crystal & space group & theory & result \\
\hline
Ag2Br8RbRe & P-1 & r2SCAN+rVV10 & number of electrons in occupied 4p states per Br atom 5.4; DOS-weighted average of E − EF over occupied Br 4p states -2.53 eV \\
C10H14N2NiO6 & P2_1 & r2SCAN+rVV10 & number of electrons in occupied 2p states per N atom 3.6; band center ε_2p − E_VBM of occupied N states -5.47 eV; number of electrons in occupied 1s states per H atom 0.6; band center ε_1s − E_VBM of occupied H states -6.60 eV; number of electrons in occupied 3d states per Ni atom 8.3; band center ε_3d − E_VBM of occupied Ni states -1.48 eV \\
AgIn4Pt2 & R-3m & DFT (r2SCAN) & number of electrons in occupied 5p states per In atom 1.9; DOS-weighted average of E − EF over occupied In 5p states -3.41 eV \\
AsInK & C2/m & r2SCAN+rVV10 & number of electrons in occupied 3p states per K atom 6.0; band center ε_3p − E_VBM of occupied K states -14.90 eV; number of electrons in occupied 5s states per In atom 1.1; band center ε_5s − E_VBM of occupied In states -5.64 eV; number of electrons in occupied 5p states per In atom 1.9; number of electrons in occupied 4s states per As atom 1.6 \\
C11H10BrNO2 & P2_1 & r2SCAN+rVV10 & number of electrons in occupied 2p states per N atom 3.6; band center ε_2p − E_VBM of occupied N states -5.36 eV; number of electrons in occupied 4p states per Br atom 5.1; band center ε_4p − E_VBM of occupied Br states -1.02 eV \\
Zr2Ni2InBi & I-42d & DFT (r2SCAN) & number of electrons in occupied 5p states per In atom 2.6; band center ε_5p − E_VBM of occupied In states -1.86 eV; number of electrons in occupied 6s states per Bi atom 1.6; band center ε_6s − E_VBM of occupied Bi states -11.60 eV; number of electrons in occupied 6p states per Bi atom 3.7; band center ε_6p − E_VBM of occupied Bi states -3.31 eV \\
Be4Ni2Si & P6_3mc & DFT (r2SCAN) & number of electrons in occupied 3d states per Ni atom 8.8; DOS-weighted average of E − EF over occupied Ni 3d states -3.16 eV; number of electrons in occupied 3p states per Si atom 2.6; DOS-weighted average of E − EF over occupied Si 3p states -5.73 eV \\
C2H14F4N2O2V & P-1 & r2SCAN+U+rVV10 & number of electrons in occupied 2p states per C atom 3.1; band center ε_2p − E_VBM of occupied C states -6.00 eV; number of electrons in occupied 2p states per O atom 4.8; band center ε_2p − E_VBM of occupied O states -3.88 eV; number of electrons in occupied 2p states per F atom 5.6; band center ε_2p − E_VBM of occupied F states -4.37 eV \\
BiY6Zn2 & Immm & DFT (r2SCAN) & number of electrons in occupied 6p states per Bi atom 3.8; DOS-weighted average of E − EF over occupied Bi 6p states -3.16 eV \\
Ag3PdSc3O8 & C2/m & DFT (r2SCAN) & number of electrons in occupied 4d states per Ag atom 9.7; band center ε_4d − E_VBM of occupied Ag states -2.67 eV; number of electrons in occupied 4d states per Pd atom 7.9; band center ε_4d − E_VBM of occupied Pd states -3.81 eV; number of electrons in occupied 3d states per Sc atom 1.2; band center ε_3d − E_VBM of occupied Sc states -3.26 eV \\
Ag3Br2Cl6Ta & C2/m & r2SCAN+rVV10 & number of electrons in occupied 4d states per Ag atom 9.9; band center ε_4d − E_VBM of occupied Ag states -2.29 eV; number of electrons in occupied 5d states per Ta atom 3.3; number of electrons in occupied 4p states per Br atom 5.5; band center ε_4p − E_VBM of occupied Br states -2.21 eV; number of electrons in occupied 3p states per Cl atom 5.4 \\
Ca5Pt2Sb & I4/mcm & DFT (r2SCAN) & number of electrons in occupied 5d states per Pt atom 9.5; DOS-weighted average of E − EF over occupied Pt 5d states -3.08 eV; number of electrons in occupied 5s states per Sb atom 1.8; DOS-weighted average of E − EF over occupied Sb 5s states -9.45 eV; number of electrons in occupied 5p states per Sb atom 4.9; DOS-weighted average of E − EF over occupied Sb 5p states -2.59 eV \\
C11H6ClN4O3Re & P-1 & r2SCAN+rVV10 & number of electrons in occupied 5d states per Re atom 5.7; band center ε_5d − E_VBM of occupied Re states -2.15 eV; number of electrons in occupied 2p states per C atom 2.4; band center ε_2p − E_VBM of occupied C states -5.79 eV; number of electrons in occupied 2p states per O atom 4.4; band center ε_2p − E_VBM of occupied O states -5.62 eV \\
MnNb4S8 & P6_3/mmc & DFT (r2SCAN) & number of electrons in occupied 3d states per Mn atom 5.3; DOS-weighted average of E − EF over occupied Mn 3d states -3.25 eV; number of electrons in occupied 4d states per Nb atom 4.1; number of electrons in occupied 3p states per S atom 4.5; DOS-weighted average of E − EF over occupied S 3p states -3.62 eV \\
Mg6In3Al & P-3m1 & DFT (r2SCAN) & number of electrons in occupied 5s states per In atom 1.5; DOS-weighted average of E − EF over occupied In 5s states -5.13 eV; number of electrons in occupied 5p states per In atom 2.6; DOS-weighted average of E − EF over occupied In 5p states -3.15 eV; number of electrons in occupied 3p states per Al atom 2.6; DOS-weighted average of E − EF over occupied Al 3p states -2.98 eV \\
Al2BaZn & R-3m & DFT (r2SCAN) & number of electrons in occupied 5p states per Ba atom 6.0; DOS-weighted average of E − EF over occupied Ba 5p states -13.75 eV; number of electrons in occupied 3d states per Zn atom 9.9; DOS-weighted average of E − EF over occupied Zn 3d states -7.78 eV; number of electrons in occupied 3p states per Al atom 2.8; DOS-weighted average of E − EF over occupied Al 3p states -2.54 eV \\
AcO6TlU & P-31c & DFT (r2SCAN) & number of electrons in occupied 2p states per O atom 4.7; band center ε_2p − E_VBM of occupied O states -1.73 eV \\
Ba3Fe3N5 & P-1 & DFT (r2SCAN) & number of electrons in occupied 5p states per Ba atom 5.9; DOS-weighted average of E − EF over occupied Ba 5p states -13.18 eV; number of electrons in occupied 3d states per Fe atom 6.2; DOS-weighted average of E − EF over occupied Fe 3d states -3.27 eV; number of electrons in occupied 2p states per N atom 4.4; DOS-weighted average of E − EF over occupied N 2p states -3.41 eV \\
I6InTl2Y & R3 & r2SCAN+rVV10 & number of electrons in occupied 6s states per Tl atom 2.0; band center ε_6s − E_VBM of occupied Tl states -4.48 eV; number of electrons in occupied 6p states per Tl atom 0.9; number of electrons in occupied 4d states per Y atom 1.8; number of electrons in occupied 5s states per In atom 1.9; band center ε_5s − E_VBM of occupied In states -2.71 eV \\
C16H10AuN6NaS6 & P2_1/c & r2SCAN+rVV10 & number of electrons in occupied 5d states per Au atom 9.1; band center ε_5d − E_VBM of occupied Au states -5.02 eV; number of electrons in occupied 2p states per C atom 2.7; band center ε_2p − E_VBM of occupied C states -5.87 eV; number of electrons in occupied 2p states per N atom 3.6; band center ε_2p − E_VBM of occupied N states -4.45 eV \\
As2EuGa2O7 & R32 & DFT (r2SCAN) & number of electrons in occupied 4p states per Ga atom 0.8; band center ε_4p − E_VBM of occupied Ga states -7.34 eV; number of electrons in occupied 4s states per As atom 1.3; band center ε_4s − E_VBM of occupied As states -10.40 eV; number of electrons in occupied 4p states per As atom 1.7; band center ε_4p − E_VBM of occupied As states -7.23 eV \\
CaIn6Mg6 & Immm & DFT (r2SCAN) & number of electrons in occupied 5s states per In atom 1.5; DOS-weighted average of E − EF over occupied In 5s states -5.29 eV; number of electrons in occupied 5p states per In atom 2.8; DOS-weighted average of E − EF over occupied In 5p states -2.53 eV \\
Cu2La3Rh7 & R-3m & DFT (r2SCAN) & number of electrons in occupied 5d states per La atom 2.2; DOS-weighted average of E − EF over occupied La 5d states -2.59 eV; number of electrons in occupied 4f states per La atom 0.2; DOS-weighted average of E − EF over occupied La 4f states -1.76 eV; number of electrons in occupied 4d states per Rh atom 8.3; DOS-weighted average of E − EF over occupied Rh 4d states -2.31 eV \\
Co7Ge6Ti4 & Im-3m & DFT (r2SCAN) & number of electrons in occupied 3d states per Ti atom 2.9; DOS-weighted average of E − EF over occupied Ti 3d states -2.51 eV; number of electrons in occupied 3d states per Co atom 7.9; DOS-weighted average of E − EF over occupied Co 3d states -2.23 eV; number of electrons in occupied 4s states per Ge atom 1.4; DOS-weighted average of E − EF over occupied Ge 4s states -9.74 eV \\